First-principles data

Formula & Space group & Case & Functional & Result \\
\hline
orthorhombic titanium platinum palladium silicide Ti2PtPdSi2 (100) & Pmn21 & 3.8 Å film & PBE & nearest-neighbor distance averaged over all atoms 2.506 angstrom; slab thickness d between the centres of the outermost atoms 2.745 angstrom; minimum nearest-neighbour distance 2.445 angstrom \\
NbMo & I41/amd & (110) surface, 6.7 Å film & LDA & nearest-neighbor distance averaged over all atoms 2.661 angstrom; slab thickness d between the centres of the outermost atoms 4.488 angstrom; minimum nearest-neighbour distance 2.635 angstrom \\
trigonal Si3C (11-20) & P3m1 & 10.1 Å film & r2SCAN & nearest-neighbor distance averaged over all atoms 1.990 angstrom; slab thickness d between the centres of the outermost atoms 9.885 angstrom; minimum nearest-neighbour distance 1.814 angstrom \\
ferroelectric lithium metaniobate (11-20) & - & 10.3 Å film & PBEsol & nearest-neighbor distance averaged over all atoms 1.878 angstrom; slab thickness d between the centres of the outermost atoms 9.625 angstrom; minimum nearest-neighbour distance 1.767 angstrom \\
CdAl4 & R-3m & (10-11) surface, 7.5 Å film & PBEsol & nearest-neighbor distance averaged over all atoms 2.729 angstrom; slab thickness d between the centres of the outermost atoms 6.118 angstrom; minimum nearest-neighbour distance 2.684 angstrom \\
hexagonal cadmium(II) telluride (11-20) & - & 11.5 Å film & PBEsol & nearest-neighbor distance averaged over all atoms 2.770 angstrom; slab thickness d between the centres of the outermost atoms 9.534 angstrom; minimum nearest-neighbour distance 2.736 angstrom \\
copper (Cu) & - & (111) surface plane, 10.3 Å film & PBEsol & nearest-neighbor distance averaged over all atoms 2.513 angstrom; slab thickness d between the centres of the outermost atoms 8.198 angstrom; minimum nearest-neighbour distance 2.511 angstrom \\
tetragonal ordered Mg0.75Zn0.25O (110) & P4/mmm & 6.3 Å film & PBEsol & nearest-neighbor distance averaged over all atoms 2.097 angstrom; slab thickness d between the centres of the outermost atoms 4.367 angstrom; minimum nearest-neighbour distance 2.077 angstrom \\
orthorhombic Fe-Co-Pd compound FeCoPd2 (110) & Pmmm & 4.4 Å film & PBE & nearest-neighbor distance averaged over all atoms 2.501 angstrom; slab thickness d between the centres of the outermost atoms 2.337 angstrom; minimum nearest-neighbour distance 2.382 angstrom \\
Cs4RbF5 & C2/m & (010) surface, 8.5 Å film & PBE & nearest-neighbor distance averaged over all atoms 2.801 angstrom; slab thickness d between the centres of the outermost atoms 6.452 angstrom; minimum nearest-neighbour distance 2.712 angstrom \\
alpha-Zr & P63/mmc & (0001) surface, 15.4 Å film & PBEsol & nearest-neighbor distance averaged over all atoms 3.072 angstrom; slab thickness d between the centres of the outermost atoms 12.57 angstrom; minimum nearest-neighbour distance 3.028 angstrom \\
Al-Cu compound AlCu & - & (110)-cut slab, about 14 Å thick, with Sn for the outermost Al & PBEsol & nearest-neighbor distance averaged over all atoms 2.550 angstrom; separation of the outermost nuclei along the surface normal 13.20 angstrom; substituent–host NN distance in the slab 2.694 angstrom \\